Simulation summary

Pd3Au2In2Sn (space group R3m) by r2SCAN meta-GGA → lattice constant a 4.419 Å, lattice constant c 27.30 Å
In₄Te₂SeS (space group R3m), Bi(Te) center (site 1 of 2), site fraction 1/8 by r²SCAN+D3(BJ) → lattice constant a 4.118 Å, lattice constant c 51.72 Å, mean distance from the doped site to its 3 nearest neighbours 2.917 Å, change in volume per atom -0.173 %
CoAg₂Cu (space group Pmm2), Mn(Cu) center, 12.5% Mn substitution by r2SCAN meta-GGA → lattice constant a 2.734 Å, lattice constant b 4.487 Å, lattice constant c 4.816 Å, mean distance from the doped site to its 12 nearest neighbours 2.766 Å, change in volume per atom 1.460 %
Cu₂ZnAl₂ (space group P2/c), Ga(Zn) center, site fraction 1/6 by r2SCAN meta-GGA → lattice constant a 4.087 Å, lattice constant b 8.611 Å, lattice constant c 5.785 Å, mean distance from the doped site to its 12 nearest neighbours 2.715 Å, change in volume per atom 0.239 %